Calculated properties

Crystal	Space group	System	Theory	Result
LiLaO2	C2/m	-	MACE-MPA-0 (machine-learned potential)	average volume per atom 18.0 Å^3/atom
TaInS2	P63/mmc, #194	-	PET-MAD-S 1.6 (machine-learned potential)	E_f -1.03 eV/atom
WMoNi2	Pmm2	+0.8% biaxial strain in the (100) plane	LAK	electronic density of states near the Fermi level (within about 0.2 eV) 0.758 states/eV per atom; E_strained − E_unstrained 2.286 meV/atom; mean biaxial stress (tension positive) 3.297 GPa
Ni5Zn2Al3	P4/mmm, #123	(100) plane strained biaxially by +2%, remaining dimensions unchanged	GGA-PBE	electronic density of states near the Fermi level (within about 0.2 eV) 0.517 states/eV per atom; E_strained − E_unstrained 8.527 meV/atom; mean biaxial stress (tension positive) 5.703 GPa